First-principles data

Crystal & Space group & Theory & Remark & E$_{f}$ [eV per atom] \\
\hline
Au$_{2}$HgSnSeTe$_{3}$ & No. 8 & r²SCAN & doubtful: this method may have relaxed the cell to another structure than the given one & -0.1 \\